formula; space group; functional; Voigt–Reuss–Hill shear modulus [GPa]; aggregate Young's modulus Y (VRH) [GPa]; C11 [GPa]; C12 [GPa]; C13 [GPa]
lanthanum gold indium oxide (LaAu2InO4); P-3m1; DFT (PBEsol); 18.53; 52.68; 134.4; 76.95; 96.66